{"compound": "AlSb:Sn (F-43m, N_Sn = 5.4×10²⁰ cm⁻³, 3.12% of Al sites)", "system": "periodic array of neutral dopants, at the undoped r2SCAN+rVV10 lattice, no spin-orbit coupling", "method": "TASK on r2SCAN geometries", "remark": "not checked against measurements", "CBM weight on Sn [%]": 4.5, "CBM spin splitting (minority − majority) [eV]": 0.032}